formula  symmetry  functional  remark  result
Ba₂NI  #166  SG4  -  hole mass (harmonic mean over directions) 1.319 m_e; shear modulus (Hill average) 17.57 GPa; Young's modulus (Hill average) 45.86 GPa; elastic constant C11 59.14 GPa; elastic constant C12 27.91 GPa
BaAlGaO4  P1  r2SCAN  doubtful  hole mass (harmonic mean over directions) 4.476 m_e
Pb₄Sn₂SeSTe₄  #8  r2SCAN  doubtful  hole mass (harmonic mean over directions) 0.139 m_e
caesium tetrachloropalladate(II)  #123  PBEsol  doubtful  hole mass (harmonic mean over directions) 4.542 m_e
ZnCdOS  Cc  r2SCAN+D3(BJ)  -  hole mass (harmonic mean over directions) 0.375 m_e; energy of mixing from Cd2OS and Zn2OS in the I-42d structure -4.808 meV/atom
LiTlBr2  Cmcm  LDA  -  hole mass (harmonic mean over directions) 0.669 m_e
K2Na2SiCN4  Cm  r2SCAN  doubtful  hole mass (harmonic mean over directions) 3.960 m_e
K₂NaI₃  #71  r2SCAN  -  hole mass (harmonic mean over directions) 1.052 m_e
CaMgC₄  #65  r2SCAN  -  hole mass (harmonic mean over directions) 1.392 m_e
Ra₂LaPO₆  #225  PBEsol  doubtful  hole mass (harmonic mean over directions) 2.027 m_e
KRb₂CuO₂  #139  r2SCAN  doubtful  hole mass (harmonic mean over directions) 3.030 m_e
SrLuAgSe3  Cmcm  LDA  -  hole mass (harmonic mean over directions) 0.324 m_e
Ba₂SrTeS₂  #8  LDA  -  hole mass (harmonic mean over directions) 0.454 m_e
ordered Mg₀.₈Cd₀.₂O  #12  r2SCAN  doubtful  hole mass (harmonic mean over directions) 2.040 m_e
In₂Sb₂TeS₃Se₂  #6  rSCAN  -  hole mass (harmonic mean over directions) 0.601 m_e
RbIrS₂  #160  r2SCAN+D3(BJ)-ATM  -  hole mass (harmonic mean over directions) 0.969 m_e